DFT results

formula & space group & case & functional & remark & result \\
\hline
wurtzite MnTe & P6_3mc, No. 186 & (11-20) surface plane, 8.9 Å film & r2SCAN & not the ground state & magnetic moment per atom 2.50 μB per atom \\
full-Heusler TiMn2Ge & Fm-3m, No. 225 & (110) surface plane, 8.2 Å film & vdW-DF-cx & doubtful & N(E) within ~0.2 eV of EF 0.850 states/eV per atom; electron spin polarization in an energy window around EF -49.23 %; highest spin magnetic moment among all atomic sites 2.277 μ_B \\
theta-Al2O3 & - & aluminum-site rhenium (Re_Al) (4-fold site), 12.5% Re & PBEsol+SOC & - & total spin moment ms of the cell 1.929 μ_B; highest spin magnetic moment among all atomic sites 1.538 μ_B; largest absolute orbital contribution to an atom's magnetic moment 0.014 μ_B \\
Er1 Tl1 & Pm-3m, No. 221 & (110) surface plane, 5.3 Å film & PBEsol & - & work function Φ 3.39 eV \\
Co1 La1 O1 P1 & P4/nmm, No. 129 & (100) surface plane, 9.7 Å film & PBEsol & - & average nearest-neighbor distance 2.200 Å; z_max − z_min of the slab's atomic positions 8.189 Å; minimum atomic pair distance r_min 2.085 Å \\
Al2 Ga1 N3 & P31m, No. 157 & nitrogen-site carbon (C_N) (next to 2 Al and 2 Ga), 1 in 18 & r2SCAN & - & a-axis lattice constant 5.447 Å; cell parameter along the c axis 5.066 Å; avg. dopant–NN distance (4 neighbors) 1.965 Å; volume change per atom 0.921 % \\
SrCuBi & P-6m2 & Sb substituting for Bi, 1 in 8 & PET-MAD-S 1.6 (machine-learned potential) & - & ΔE_sub -0.53 eV \\
Cd5 S4 Te2 Zn1 & Pmm2, No. 25 & - & B1WC & - & calculated Eg 1.24 eV \\
Ag1 Au2 Co1 In1 & P3m1, No. 156 & (11-20) surface plane, 8.7 Å film & PBEsol & doubtful: the cells may differ in a second way, such as a distortion that only some of them made, so their differences needn't come from the stated change & surface energy per unit area 1.10 J/m^2 \\
F5 Rb4 Tl1 & I4, No. 79 & - & DSH & - & calculated maximum gap around the Fermi energy 8.171 eV; calculated gap between the highest occupied and lowest unoccupied levels 8.171 eV \\
Ca2 Pd3 Sc1 & P4/mmm, No. 123 & - & r2SCAN & - & N(E) within ~0.2 eV of EF 0.541 states/eV per atom \\
Ge1 N8 Sc6 Zn1 & P-42m, No. 111 & nitrogen-site phosphorus (P_N) (next to 1 Ge and 3 Sc), 1 in 16 & HSE06 & - & a-axis lattice constant 4.906 Å; cell parameter along the c axis 9.421 Å; avg. dopant–NN distance (4 neighbors) 2.403 Å; volume change per atom 3.528 % \\
Ir3 Mn1 & P-6m2, No. 187 & (11-20) surface plane, 4.0 Å film & r2SCAN & - & calculated Eg 0.00 eV \\
N1 Si3 Ta5 & P6_3/mcm, No. 193 & neutral tantalum monovacancy (V_Ta) (8-fold site), 36-atom cell & PBEsol & - & N(E) within ~0.4 eV of EF 0.391 states/eV per atom \\
Ca1 Mg6 O8 Zn1 & P4/mmm, No. 123 & neutral lithium interstitial (Li_i), 32-atom cell & optB88-vdW & doubtful & total spin moment ms of the cell 0.086 μ_B; highest spin magnetic moment among all atomic sites 0.028 μ_B \\
ordered BaIn0.5Ga3.5 & P-4m2, No. 115 & neutral indium-on-gallium antisite defect (In_Ga) (site 2 of 5), 30-atom cell, from the pure elements & r2SCAN & - & formation energy 0.09 eV \\
Ba1 Sr2 Zn1 & - & slab model of the (110) surface, about 8 Å thick (on the ordered crystal's own axes) & HSE06 & - & calculated Eg 0.00 eV \\
D022 NbAl3 & I4/mmm & As substituting for Nb, 1 in 9 & HSE06 & - & ΔE_sub 3.72 eV \\
Ba3 Nb2 O9 Sr1 & P-3m1, No. 164 & niobium-site lutetium (Lu_Nb), 1 in 4 & TASK & - & total spin moment ms of the cell 2.004 μ_B; highest spin magnetic moment among all atomic sites 0.580 μ_B \\
Br3 N1 Y2 & C2/m, No. 12 & - & SevenNet-l3i5+D3(BJ) (machine-learned potential) & - & Debye temperature (elastic) 192.5 K \\
pyrite-type MgO2 & - & magnesium-site nickel (Ni_Mg), 1 in 16 & PBEsol & - & total spin moment ms of the cell 2 μ_B; highest spin magnetic moment among all atomic sites 1.506 μ_B \\
Au2 Bi1 In1 & Pmmn, No. 59 & neutral indium monovacancy (V_In), 32-atom cell & HSE06 & - & N(E) within ~0.4 eV of EF 0.342 states/eV per atom \\
Al3 Cu1 Ti4 & P4/mmm, No. 123 & aluminum-site tin (Sn_Al) (site 2 of 2), 1 in 12 & PBEsol & - & N(E) within ~0.4 eV of EF 0.871 states/eV per atom \\
Fe5 Ge3 & P6_3/mcm, No. 193 & germanium-site indium (In_Ge), 1 in 12 & PBEsol & - & N(E) within ~0.4 eV of EF 0.765 states/eV per atom; electron spin polarization in an energy window around EF -45.50 %; highest spin magnetic moment among all atomic sites 2.669 μ_B \\